DFT results

PdF4 [Cmce] was studied in HSE06, where its calculated minimum direct band gap equals 1.00 eV, its bandgap calculated with spin–orbit coupling (SOC) equals 1.06 eV and its calculated lowest direct energy gap with spin–orbit effects equals 1.06 eV.
As2Hf2O9 [C2/m] was studied in HSE06, where its calculated minimum direct band gap equals 6.37 eV, its bandgap calculated with spin–orbit coupling (SOC) equals 6.30 eV and its calculated lowest direct energy gap with spin–orbit effects equals 6.36 eV.
Ba2Cu2F12Rh [P-1] was studied in HSE06, where its calculated minimum direct band gap equals 0.82 eV.
Within HSE06, C22H20N6NiS4 [P-1] is found to have a calculated minimum direct band gap of 2.11 eV and a bandgap calculated with spin–orbit coupling (SOC) of 2.01 eV.
Within HSE06, PrRbSSe [R3m] (remark: 4f levels left out) is found to have a calculated minimum direct band gap of 3.33 eV.
Within HSE06, AlF5Mn [Cmcm] is found to have a calculated minimum direct band gap of 6.08 eV.
Within r2SCAN, AcO6Ra2Ru [R-3] is found to have a calculated minimum direct band gap of 1.35 eV and a bandgap calculated with spin–orbit coupling (SOC) of 1.24 eV.
Within r2SCAN+rVV10, C3H6NNaO4 [P21/c] is found to have a calculated minimum direct band gap of 3.89 eV.
Within GW (G0W0 from r2SCAN), N2ScY [P4/mmm] is found to have a calculated minimum direct band gap of 1.08 eV, a Z(VBM) of 0.73, a quasiparticle weight at the conduction band minimum of 0.77, a bandgap calculated with spin–orbit coupling (SOC) of 1.06 eV and a calculated lowest direct energy gap with spin–orbit effects of 1.06 eV.
Within r2SCAN+rVV10, Br6MgTl4 [P4/mnc] is found to have a calculated minimum direct band gap of 2.78 eV and a bandgap calculated with spin–orbit coupling (SOC) of 2.49 eV.
C6H16Cl4N2Pb [P21/c] was studied in HSE06, where its calculated minimum direct band gap equals 3.87 eV, its bandgap calculated with spin–orbit coupling (SOC) equals 3.07 eV and its calculated lowest direct energy gap with spin–orbit effects equals 3.07 eV.
K2AgAsBr6 [R-3] was studied in HSE06, where its calculated minimum direct band gap equals 2.85 eV and its bandgap calculated with spin–orbit coupling (SOC) equals 1.89 eV.